DFT (PBEsol) predicts that Y2CoAg (space group P4/mmm) (on the lattice of Ca2CoAg) has a net spin moment of 0.15 μB per atom.
PBE+U predicts that CaCrF6K (space group No. 150) has a net spin moment of 0.33 μB per atom.